## RuYSb2 (P4/nmm)
PBEsol results
density of states within about 0.2 eV of the Fermi energy: 0.410 states/eV per atom
shear modulus (VRH average): 49.81 GPa
Hill-averaged Young's modulus: 126.1 GPa
C11: 161.4 GPa
C12: 80.95 GPa
C13: 52.08 GPa

## Ni3Co2As2, (010) slab, about 11 Å thick (on the ordered crystal's own axes)
PBEsol results
density of states within about 0.2 eV of the Fermi energy: 1.003 states/eV per atom
spin polarization near the Fermi level: -29.80 %
maximum spin magnetic moment on a single atom: 1.348 μ_B

## Nb2VC2 (C2/m), (001) surface, 11.0 Å film
PBEsol results
density of states within about 0.2 eV of the Fermi energy: 0.672 states/eV per atom

## Zr2SeTe3 (Pm)
LDA results
density of states within about 0.2 eV of the Fermi energy: 0.244 states/eV per atom

## AlLa2Si (Amm2)
r²SCAN+SOC results
density of states within about 0.2 eV of the Fermi energy: 0.858 states/eV per atom
average Fermi velocity: 2.648 10⁵ m/s

## Al3Mn (P42/mnm), (100) surface, 15.5 Å film
r²SCAN+rVV10 results
density of states within about 0.2 eV of the Fermi energy: 0.256 states/eV per atom
spin polarization near the Fermi level: 30.63 %
maximum spin magnetic moment on a single atom: 4.044 μ_B

## CrAl4 (I4/m)
PBEsol results
density of states within about 0.2 eV of the Fermi energy: 0.461 states/eV per atom
spin polarization near the Fermi level: -14.80 %
shear modulus (VRH average): 28.77 GPa
Hill-averaged Young's modulus: 79.88 GPa
C11: 152.7 GPa
C12: 108.0 GPa

## ScLaSe2 (R-3m), (11-20) surface, 11.9 Å film
HSE12s results
density of states within about 0.2 eV of the Fermi energy: 0.435 states/eV per atom

## ordered W0.625Mo0.375 (R32), (10-10) surface, 10.2 Å film
PBEsol results
density of states within about 0.2 eV of the Fermi energy: 0.869 states/eV per atom

## NbSn2S6 (P-31m), sheet, 2 layers
r2SCAN results
density of states within about 0.2 eV of the Fermi energy: 0.197 states/eV per atom

## GaYI (P-3m1), two-dimensional crystal, 1 layer
SG4 results
density of states within about 0.2 eV of the Fermi energy: 0.263 states/eV per atom

## Ir2TaTi (P4/mmm), (110) surface, 4.1 Å film
r2SCAN results
density of states within about 0.2 eV of the Fermi energy: 0.996 states/eV per atom

## Ag8Sb (I4/mmm), (100) surface, 13.0 Å film
r2SCAN results
density of states within about 0.2 eV of the Fermi energy: 0.323 states/eV per atom

## MnIr3 (Pm-3m), (111) surface, 4.4 Å film
r²SCAN+SOC results
density of states within about 0.2 eV of the Fermi energy: 0.895 states/eV per atom
maximum spin magnetic moment on a single atom: 4.010 μ_B
maximum magnitude of the site-projected orbital moment: 0.090 μ_B

## Ni5Pd2Co2 (C2/m), (100) surface, 5.1 Å film
HSE06 results
density of states within about 0.2 eV of the Fermi energy: 0.235 states/eV per atom
spin polarization near the Fermi level: -5.75 %
maximum spin magnetic moment on a single atom: 2.484 μ_B

## Ga2Co3Mn (Cmmm)
PBEsol results
density of states within about 0.2 eV of the Fermi energy: 0.546 states/eV per atom
spin polarization near the Fermi level: 50.25 %
shear modulus (VRH average): 85.45 GPa
Hill-averaged Young's modulus: 224.9 GPa
maximum spin magnetic moment on a single atom: 2.818 μ_B
νH: 0.316

## Ga6Ir4Y (I-42m), (001) surface, 4.6 Å film
HISS results
density of states within about 0.2 eV of the Fermi energy: 0.513 states/eV per atom

## CoNdGe2 (Cmcm)
mBEEF results
density of states within about 0.2 eV of the Fermi energy: 0.822 states/eV per atom
spin polarization near the Fermi level: 34.63 %
maximum spin magnetic moment on a single atom: 2.924 μ_B

## In2Ir2La (I4/mmm), (100) surface, 6.4 Å film
r²SCAN+SOC results
density of states within about 0.2 eV of the Fermi energy: 0.744 states/eV per atom

## NiTiSb (F-43m)
BLYP results
density of states within about 0.2 eV of the Fermi energy: 1.314 states/eV per atom
average Fermi velocity: 2.102 10⁵ m/s

## Cu5Ge (C2/m)
LDA results
density of states within about 0.2 eV of the Fermi energy: 0.296 states/eV per atom

## IrSr2N2 (I4/mmm), (001) surface, 6.2 Å film
r²SCAN+SOC results
density of states within about 0.2 eV of the Fermi energy: 0.892 states/eV per atom

## VHf2NbC4 (C2/m), (010) surface, 6.3 Å film
HSEsol results
density of states within about 0.2 eV of the Fermi energy: 0.225 states/eV per atom

## Ti2Sn (I4/mmm), (001) surface, 9.0 Å film
HSE06 results
density of states within about 0.2 eV of the Fermi energy: 0.686 states/eV per atom

## BaGa2Ge2 (Cmcm)
r2SCAN results
density of states within about 0.2 eV of the Fermi energy: 0.118 states/eV per atom

## ZnCu2PdY4, (11-20) slab, about 7 Å thick ({110} on the underlying cubic axes), with Au for the outermost Cu
r2SCAN results
density of states within about 0.2 eV of the Fermi energy: 0.779 states/eV per atom

## ThCr2Si2-type BaRu2As2 (I4/mmm)
vdW-DF results
density of states within about 0.2 eV of the Fermi energy: 0.354 states/eV per atom

## AlYSi, (110) slab, about 7 Å thick (on the ordered crystal's own axes)
SOGGA results
density of states within about 0.2 eV of the Fermi energy: 0.451 states/eV per atom

## Co4Fe (R-3m), (0001) surface, 8.0 Å film
r2SCAN results
density of states within about 0.2 eV of the Fermi energy: 0.727 states/eV per atom
spin polarization near the Fermi level: -60.13 %
maximum spin magnetic moment on a single atom: 2.882 μ_B

## CuAg5Au6 (Immm), (001) surface, 18.2 Å film
PBEsol results
density of states within about 0.2 eV of the Fermi energy: 0.308 states/eV per atom

## SnTe5 (P2/m), (100) surface, 21.9 Å film
r2SCAN results
density of states within about 0.2 eV of the Fermi energy: 0.603 states/eV per atom

## SnLaO, (100) slab, about 10 Å thick (on the ordered crystal's own axes)
HSE06 results
remark: doubtful
density of states within about 0.2 eV of the Fermi energy: 0.178 states/eV per atom